At the binary-encounter-Bethe (BEB) theory on Hartree-Fock orbitals with an ωB97M-V threshold level, gaseous GaMe(dmae) (name: (2-dimethylaminoethoxo)(methyl)gallium) (remark: this method missed its lab check) shows a total electron ionization (EI) cross-section maximum of 19.6 Å².
According to r²SCAN, an In atom (bonded to 5 O and 1 H; to 6 O without the defect; 2.16 Å from the defect) at an O vacancy holding one H (charge +1; as H on metal; the missing O was bonded to 2 In and 2 Ga; nearest metals Ga at 2.0 Å, In at 2.0 Å, In at 2.2 Å, Ga at 2.5 Å and Ga at 3.7 Å) in amorphous ternary oxide containing indium and gallium in a mole ratio of 2 to 1 (remark: such values missed their lab check, which had only other elements; a learned potential made the glass) has a nuclear quadrupole interaction constant C_Q(¹¹⁵In) of -186 MHz and an EFG tensor asymmetry of 0.79.
According to r²SCAN, a pair made of Ga at a substitutional site and Au at a substitutional site in diamond cubic Si [Fd-3m] (total magnetic moment 1 μB for q = -1 and 0 μB for q = -2) (remark: one charge would lose its carrier to a band; such barriers missed their lab check, and real ones can be far lower) has a ΔE_b for e⁻ capture (Marcus), initial charge state -1 of 0.14 eV and a Marcus barrier height for hole trapping at the defect with charge -2 of 1.66 eV.
At the r²SCAN level, C on O's site near the interface of amorphous Al2O3 on β-Ga2O3(-201) (0.8 Å into β-Ga2O3 from interface 1) (remark: one site in one model; includes a wider rearrangement of the stack; the same calculation in HSE06 missed its lab check) shows a (+4/0) charge transition level above the VBM of β-Ga2O3 of 1.93 eV.
According to r²SCAN, B on Al's site next to interstitial N in wurtzite AlN [P63mc] (charge +2, Cs symmetry, local vibrational mode: the highest of 5, shared by the defect's N and B) has a kinetic energy distribution (KED) fraction for the N atom in the defect of 0.55, a kinetic energy distribution (KED) fraction for the B atom in the defect of 0.38, a kinetic energy distribution (KED) fraction of the mode for N at 1.42 Å from the defect N (higher-share atom of 2) of 0.03, a kinetic energy distribution (KED) fraction of the mode for N at 1.42 Å from the defect N (lower-share atom of 2) of 0.03 and an angle between the c axis and the displacement of the defect N atom of 55 deg.
At the HSE06 level, a pair made of a substitutional Y impurity at the Zr site and a substitutional La impurity at the Zr site in ZrHfO4 [Pc] (polar orthorhombic phase, Hf and Zr in alternate (001) planes, charge -1, spin 1/2, about C1 symmetry, nucleus: Hf with 7 O at 2.03 to 2.29 Å, 4.04 Å from the atom with the most spin) (remark: this charge is never the stable one; the isotropic part lacks core polarization) shows an isotropic component of the ¹⁷⁷Hf hyperfine tensor of 18.4 MHz and a ¹⁷⁷Hf dipolar HFC A_dip (A∥ = A_iso + 2A_dip) of 4.72 MHz.
At the LC-ωPBE-D3(BJ)/SMD//B3LYP-D4 level, aqueous Si-N acid hydrolysis of Si(NHSiH3)2(NH2)-NHSiH3 (SiN cluster model) with H3O⁺ (associative attack at 1 molar etchant, with 3 more water molecules included explicitly) (remark: this method missed its lab check) shows a Gibbs free energy of the third intermediate (adduct) relative to the separated reactants at 25 °C of -20.0 kJ mol⁻¹ and a ΔG(INT4) vs. separated reactants (adduct, 25 °C) of -26.4 kJ mol⁻¹.
At the LC-ωPBE-D3(BJ)/SMD//B3LYP-D4 level, the cleavage of the Si–N bond of the silicon nitride cluster model SiF3-N(SiH3)2 by H3PO4 in aqueous solution (no additional explicit waters, 1 M etchant, associative pathway) (remark: this method missed its lab check) shows a relative Gibbs energy of the post-reaction complex (25 °C, separated reactants as zero) of -0.1 kJ mol⁻¹.
At the r²SCAN+rVV10 level, the removal of one surface atom as YCl3(g) on hydroxylated bixbyite Y2O3(111), with 3.1 bridging OH per nm², after adsorbing 3.1 HCl per nm² (1.94 nm² cell) (remark: not checked against measurements; a rebuilt layer, which a real surface needn't reach; an upper bound) shows an energy of removal at the most favourable site found, using surface ligands where any are needed of 8.36 eV.
At the r²SCAN+rVV10 level, tetragonal (P42/nmc) HfO2 with Ho on 6.25% of the cation sites and compensating vacancies on 1.56% of the O sites (stress-free, one quasi-random Hf30Ho2O63 cell) shows an effective coordination number of Ho of 7.7, an average bond length of Ho of 2.315 angstrom, an effective coordination number of Hf of 6.7, an average bond length of Hf of 2.142 angstrom, an effective coordination number of O of 3.4 and an average bond length of O of 2.151 angstrom.
According to r²SCAN on HSE06 geometries, a substitutional Hg impurity at the Hf site in monoclinic HfO2 [P21/c] (charge -1, spin 1/2, about C1 symmetry, nucleus: O with 2 Hf at 2.06 to 2.08 Å and 1 Hg at 2.21 Å, with the most spin) (remark: in a test radical the isotropic part was over 25% off the all-electron value) has an a_iso(¹⁷O) of -62.9 MHz and an A_dip(¹⁷O) (A∥ = A_iso + 2A_dip) of -50.8 MHz.
At the HSE06 level, a pair made of interstitial N and a substitutional S impurity at the C site in 4H-SiC (4H polytype, charge 0, spin 1/2, on the hexagonal site of C, about C1 symmetry, nucleus: Si with 3 C at 1.84 to 1.88 Å, 1 S at 2.14 Å and 1 Si at 2.63 Å, with the most spin) (remark: this charge is never the stable one; the isotropic part lacks core polarization) shows an isotropic hyperfine interaction with the ²⁹Si nucleus of -109 MHz and an anisotropic ²⁹Si hyperfine constant b (A∥ = a + 2b) of -29.5 MHz.
At the RPBE on rescaled PBEsol geometries level, a freestanding (110) thin film (t = 1.84 nm) of Ni [Fm-3m] (15-atomic-layer-thick film) shows an electronic density of states at the Fermi energy, N(E_F) of 1.69 states/(eV atom).
At the PBEsol (partly with r²SCAN force constants) + T-matrix level, a substitutional Si impurity at the N site in wurtzite GaN (neutral charge state with 1 unpaired electron) (remark: not checked against measurements; leaves out scattering by the defect's spin or reorientation; the change in the bonds probably reaches beyond the atoms calculated; from a small supercell, whose images affect the defect strongly) shows a lowest phonon resonance frequency (sharp or broad resonance) in the scattering phase shifts of 3.2 THz.
According to r²SCAN+rVV10, one Ne atom in amorphous-phase Ta2O5 (at one cell's bottleneck, in a ring of 5 Ta and 5 O atoms, centred 1.49 Å from the nearest atom of the undisturbed glass, closest contact Ne to O 2.24 Å) (remark: not checked against measurements; a learned potential made the glass; bonds of the glass change; the barrier is only a lower bound for its path; the top is approximate, as no saddle converged) has an activation energy of permeability (peak of the lowest-barrier path across the glass, gas-phase reference) of 1.59 eV, an activation energy for diffusion, from the most stable site to the top of the easiest path through the glass of 1.79 eV and a zero-point energy correction to the permeation barrier of 0.04 eV.
According to HSE06, missing O atom with F added, near the boundary of amorphous HfO2 on amorphous Al2O3 (a-Al2O3 side of interface 1, d = 0.9 Å) (remark: one site in one model; a lower structure may be missing; not checked against measurements) has a binding energy of F relative to a free F atom (positive if bound), Fermi level at the VBM of amorphous HfO2 of 3.41 eV and an energy required to remove the F atom to a free atom, with the Fermi level at midgap of amorphous HfO2 of 6.19 eV.